Computed values

## BaHf6N9 (R-3), temperature: 1200
PET-MAD, by classical dynamics results
mean linear thermal expansion coefficient from 300 to 1200 K by molecular dynamics with a universal interatomic potential: 9.6 ppm/°C